First-principles data

K4ZnP2 [C2221], +4.5% biaxial strain in the (001) plane
functional: DFT-LDA
electron band mass: 0.24 m_0

tetragonal CaSrSn2O6 [P4/mmm]
functional: RPBE
electron band mass: 0.20 m_0

hexagonal GeZn2O3 [P63mc]
functional: r2SCAN meta-GGA
electron band mass: 0.30 m_0

BaCu2O2 [I41/amd], -4.5% biaxial strain in the (100) plane
functional: LDA+U
electron band mass: 0.32 m_0

tetragonal Hf2ZrTiO8 [I-42m], uniaxial [110] strain of -1%
functional: r2SCAN meta-GGA
remark: doubtful
electron band mass: 2.61 m_0

Zr3GeO8 [C2/m]
functional: LDA (VWN)
electron band mass: 0.63 m_0

monoclinic YInTaNbO8 [P2]
functional: r2SCAN meta-GGA
electron band mass: 1.81 m_0

orthorhombic Na3LiZn2S4 [Imm2], uniaxial [100] strain of +1.6%
functional: DFT (PBEsol)
electron band mass: 0.22 m_0

trigonal Ge2SbBiTe5 [P3m1]
functional: r2SCAN+rVV10
electron band mass: 0.18 m_0

Ba3Ti2SnO9 [Cmmm], +1.2% uniaxial strain along [100]
functional: r2SCAN+D3(BJ)-ATM
electron band mass: 2.10 m_0

SrPbTi2O6 [P4/mmm], -3% biaxial strain in the (001) plane, other dimensions held
functional: vdW-DF-cx
remark: doubtful
electron band mass: 0.58 m_0

AsI3 [R-3]
functional: rev-vdW-DF2
electron band mass: 0.46 m_0